Simulation summary

PtNa4O4 (I4/m); DFT-LDA (remark: doubtful: a missing or small moment may come from starting with too little spin, or none); density of states N(E) averaged over approximately EF ± 0.4 eV: 0.755 states/eV per atom
Ca2GdO3 (C2/m); DFT (PBEsol); density of states N(E) averaged over approximately EF ± 0.4 eV: 0.341 states/eV per atom; largest local spin magnetic moment μ_spin: 6.844 Bohr magnetons
In2NiTe4 (I-4), iodine at the tellurium position, 1 in 20; HSE06 hybrid DFT; density of states N(E) averaged over approximately EF ± 0.4 eV: 0.035 states/eV per atom; spin polarization near the Fermi level: -84.80 %; net spin magnetization integrated over the cell: 9 Bohr magnetons; largest local spin magnetic moment μ_spin: 1.533 Bohr magnetons
Heusler Co2FeGe (Fm-3m); r2SCAN+rVV10; density of states N(E) averaged over approximately EF ± 0.4 eV: 0.251 states/eV per atom; spin polarization near the Fermi level: 18.43 %; largest local spin magnetic moment μ_spin: 3.138 Bohr magnetons
Pt2S2SeTe (P3m1), neutral H interstitial, 36-atom cell; rVV10; density of states N(E) averaged over approximately EF ± 0.4 eV: 0.287 states/eV per atom
UAs (Fm-3m), yttrium at the uranium position, 1 in 16; DFT (PBEsol); density of states N(E) averaged over approximately EF ± 0.4 eV: 2.722 states/eV per atom; spin polarization near the Fermi level: 71.72 %; net spin magnetization integrated over the cell: 33.77 Bohr magnetons; largest local spin magnetic moment μ_spin: 1.893 Bohr magnetons
BiY6Se5 (C2/m), chlorine at the selenium position (site 2 of 3), 1 in 15; DFT (PBEsol); density of states N(E) averaged over approximately EF ± 0.4 eV: 0.465 states/eV per atom
TiNi2ZnAl4 (I4/mmm); vdW-DF3-opt2; density of states N(E) averaged over approximately EF ± 0.4 eV: 0.427 states/eV per atom
VTiCN (R3m); DFT (PBEsol); density of states N(E) averaged over approximately EF ± 0.4 eV: 0.486 states/eV per atom
Zr6MnSn2 (P-62m); r2SCAN meta-GGA; density of states N(E) averaged over approximately EF ± 0.4 eV: 0.974 states/eV per atom
VMoS4 (C2/m); rev-vdW-DF2; density of states N(E) averaged over approximately EF ± 0.4 eV: 0.547 states/eV per atom
Ga5Zn3 (R-3m), neutral missing gallium atom (next to 2 Ga and 4 Zn), 32-atom cell; r2SCAN meta-GGA; density of states N(E) averaged over approximately EF ± 0.4 eV: 0.334 states/eV per atom
AlGaZnSc (Pmmm), neutral aluminum on the gallium site, 32-atom cell; r2SCAN+SOC; density of states N(E) averaged over approximately EF ± 0.4 eV: 0.295 states/eV per atom
AmRbCO5 (P63/mmc), hafnium at the americium position, 1 in 6; PBEsol+U (remark: doubtful); density of states N(E) averaged over approximately EF ± 0.4 eV: 0.075 states/eV per atom; spin polarization near the Fermi level: 4.62 %
SnNbTa (I4mm), neutral missing niobium atom, 27-atom cell; r2SCAN meta-GGA; density of states N(E) averaged over approximately EF ± 0.4 eV: 0.516 states/eV per atom
AlB2-type YSi2; AM05; density of states N(E) averaged over approximately EF ± 0.4 eV: 0.521 states/eV per atom